{"formula": "SeS2", "sg": "P1, #1", "case": "substitutional Bi impurity at the Se site (Bi_{Se}) (site 1 of 2), 1 in 12", "xc": "HSE06+D3(BJ)", "calculated widest gap near the Fermi level [eV]": 1.373, "calculated gap between filled and empty levels [eV]": 1.373, "net spin moment of the cell [μB]": 1, "largest spin moment on one atom [μB]": 0.374}
{"formula": "Sr2AuAl", "sg": "R3m", "case": "(11-20) surface, 6.7 Å film", "xc": "PBEsol", "calculated band gap [eV]": 0.00}
{"formula": "Pb4SnSTe4", "sg": "Cm, #8", "xc": "r²SCAN+rVV10", "lattice constant a [Å]": 7.778, "lattice constant b [Å]": 4.490, "lattice constant c [Å]": 18.49}
{"formula": "PdAl3", "sg": "Pnma, #62", "xc": "r2SCAN", "formation energy [eV per atom]": -0.49}